Calculated properties

MgSn₂HgS₄ (#10) by DFT-PBEsol → Debye temperature from elastic constants 224.2 K
ZrAgCu (P-6m2) by DFT (r2SCAN) → E_f -0.06 eV atom⁻¹
CuAu-type MnRh by OFR2 → N(E) within ~0.2 eV of EF 0.745 states/eV per atom, average vF 3.952 10⁵ m/s, spin polarization near the Fermi level 82.53 %, largest on-site spin moment 3.523 μ_B; vs measured: ordered moment = 2.3 μB (tetragonal CuAu (L1_0) type, for Mn, 77 K, neutron diffraction)
Ag₂Ga₂SeTe₃ (#5) by MACE-MPA-0 (machine-learned potential) → incompressibility 39 GPa
ilmenite-type NaNbO3 (R-3) by DFT (r2SCAN) → ε(0) 14.1; vs measured: NaNbO3 (Pbcm): static permittivity = 260 (298 K, at 1 kHz)
GaAl2BP4 (P3m1) by DFT-PBEsol → E_f -0.29 eV atom⁻¹
LiNbO3-type ZnGeO₃ (#161), uniaxial strain ∥ [112̄0]: +2%, transverse dimensions constant by DFT-PBEsol → ε(0) 20.4
SrC₂ (#136) by B1WC → calculated bandgap 3.16 eV
Ti₂VRh₉ (#164) by vdW-DF-C09 (remark: doubtful: it includes the strain energy of another functional's geometry) → mixing enthalpy with respect to Pm3̄m TiRh₃ and Pm3̄m VRh₃ -6.936 meV atom⁻¹
Ti₃HfCN₃ (#107) by r2SCAN+D3(BJ) → N(E) within ~0.2 eV of EF 0.336 states/eV per atom
ordered In₀.₂Al₀.₈P (#160), under biaxial strain of +0.5% in the (0001) plane by DFT-PBEsol → E(ε) − E(0) 0.561 meV atom⁻¹, mean in-plane stress (negative in compression) 0.861 GPa
LaPdCuZn (R3m) by hybrid DFT (HSE06) → volume per atom 20.5 A^3/atom